With r²SCAN+rVV10, we obtain for the reaction C5H9O2* + H2 → tBuCOOH + H* at a full inhibitor layer of pivalic acid (bound by tBuCOOH + NH2* → C5H9O2* + NH3; 3.4 per nm²) on amorphous Si3N4 with 4.3 NH2 and 4.3 NH per nm² (1.16 nm² cell) (remark: one patch of a glass that a learned potential made; the slab has a lower form) a Bader charge of the reacting Si atom at the transition state of 3.13 e.

Calculations on an O atom (neighbours Ga at 1.87 Å (which has 4 O), Ga at 1.93 Å (3 O), Zn at 1.96 Å (4 O), In at 2.64 Å (5 O); 2.91 Å from the defect) at an O vacancy (charge +1; the missing O was bonded to 1 In and 2 Ga; nearest metals Ga at 1.8 Å, Ga at 2.3 Å, In at 3.3 Å, In at 3.3 Å and Ga at 3.5 Å) in non-crystalline In–Ga–Zn oxide with [In]:[Ga]:[Zn] = 1:2:1 with HSE06 on r²SCAN geometries (remark: not checked against measurements; a learned potential made the glass; this form is never the stable one in HSE06) yield a ¹⁷O isotropic hfcc of -80.0 MHz, a ¹⁷O hyperfine principal value (smallest in magnitude) of -69.0 MHz, an intermediate-magnitude principal value of the ¹⁷O hyperfine tensor of -69.0 MHz and an oxygen-17 principal hyperfine parameter A of largest magnitude of -101 MHz.

Calculations on the reaction Ru(EtCp)2(g) + Al(CH3)3(g) → RuAl(s) + 17/7 cyclo[C(CHCH3)CHCHCHCH](g) + 53/14 H2(g) with RPBE//rev-vdW-DF2 (remark: this method missed its lab check, putting depositions too far uphill) yield a reaction energy without zero-point or thermal corrections of 2.57 eV, a free energy change of the reaction at 200 °C, 1 bar of each gas of -0.64 eV, a free energy change of the reaction at 300 °C, 1 bar of each gas of -1.16 eV and a free energy change of the reaction at 400 °C, 1 bar of each gas of -1.69 eV.

With RPBE//r²SCAN+rVV10, we obtain for hydroxylated monoclinic HfO$_{2}$ (-111) slab, 2.3 terminal OH and 2.3 bridging OH per nm², 4.6 OH per nm² replaced by F (1.31 nm^2 surface supercell) a vacuum level shift relative to the unmodified surface, referenced to the electrostatic potential deep in the slab of 0.34 eV.

Calculations on the reaction BH2* → BH* + H* (decomposition of an adsorbed fragment; the group's H moves to a surface Ge atom that is bonded to its site, and its B atom bonds to a surface Ge atom that is bonded to its site) at neighbouring atoms of two dimers in one row (Ge-BH2 and Ge-H) on otherwise bare Ge(001)-(2×1) (periodic surface cell, 2.56 nm²) with rev-vdW-DF2//r²SCAN+rVV10 (remark: r2SCAN+rVV10 missed its lab check on barriers; other bonds change too; the surface rearranged as it relaxed) yield an activation barrier relative to the start of the reaction pathway of 1.38 eV and a ΔE‡_rev of 0.52 eV.

With HSE06 on r²SCAN geometries, we obtain for a Zn atom (bonded to 4 O; 3.91 Å from the defect) at an O vacancy holding one H (charge +1; as H on metal; the missing O was bonded to 1 In, 1 Ga and 2 Zn; nearest metals Zn at 1.9 Å, Ga at 1.9 Å, In at 2.2 Å, Zn at 2.4 Å and In at 3.4 Å) in non-crystalline In–Ga–Zn oxide with [In]:[Ga]:[Zn] = 1:1:2 (remark: such values missed their lab check; a learned potential made the glass) an electric quadrupole interaction constant C_Q(⁶⁷Zn) of 17.9 MHz.

Calculations on an isolated neutral Sc–Pt atom pair (lowest electronic state found, head-on collision, vs. center-of-mass energy) with scalar-relativistic r²SCAN (remark: not checked against measurements) yield an internuclear separation at closest approach for E = 300 eV of 0.852 angstrom, an internuclear separation at closest approach for E = 1000 eV of 0.632 angstrom and an internuclear separation at closest approach for E = 3000 eV of 0.4497 angstrom.

With LDA, we obtain for rutile-type TiO$_{2}$ with 2 substitutional Al on the Ti sublattice and 1 vacancy on the O sublattice per 8-formula-unit cell (epitaxial (101) film at +2% biaxial strain, lowest in energy of the configurations tested, P1, referred to ideal rutile axes, mechanically clamped monodomain at 0 K) (remark: the same calculation in r2SCAN+rVV10 missed its lab check; r2SCAN+rVV10 missed a lab check of how strain shifts anatase's soft mode; undoped rutile TiO2 comes out much too soft) a change in out-of-plane polarization from 0 to 1 MV/cm, for the softer sign of the field of 5.45 μC cm⁻² and an energy stored per unit volume at a through-thickness field of 1 MV/cm of the softer polarity of 2.71 J/cm³.